First-principles data

formula, symmetry, system, functional, remark, result
"orthorhombic antipolar Hf0.5Zr0.5O2 (space group No. 61, Pbca) containing magnesium on 9.38% of its cation sites and charge-balancing oxygen vacancies on 4.69% of its O sites", -, "cell and ions relaxed to zero stress, single Zr15Hf14Mg3O61 SQS cell", LDA, not checked against measurements, shortest cell edge in the pseudocubic setting 4.981 Å; intermediate pseudocubic lattice parameter 5.033 Å; largest of the three pseudocubic cell lengths 5.132 Å
ordered Hf0.5Zr0.5O2, Pc, "nearest-neighbor Vac(Hf)–F(O) pair, polar orthorhombic phase, Hf and Zr in alternate (001) planes, charge -3, on the O site with 2 Hf at 2.04 to 2.13 Å and 1 Zr at 2.17 Å, atom: Hf with 6 O at 2.03 to 2.22 Å and 1 F at 2.14 Å, 2.1 Å from the defect", PBEsol ΔSCF on r2SCAN geometries, "such values missed their lab check, which had only other elements; the frozen core may make Hf's shifts 10 to 20% too large", Hf 4f core-level shift relative to the perfect crystal -0.16 eV
Ge2Ru2Sr, I4/mmm, DFT-r2SCAN optimised crystal structure, r2SCAN + spin-orbit coupling, -, average Fermi velocity 4.24 ×10⁵ m/s
B4Rh5, P63/mmc, -, r2SCAN+rVV10//rev-vdW-DF2, not checked against measurements; has imaginary modes, ΔEf -0.41 eV per atom